First-principles data

W3MoO12 [I4mm], ε = +2.4% along [100], all other strain components zero; evGW0@r²SCAN (remark: doubtful); imaginary refractive index (589 nm) 0.173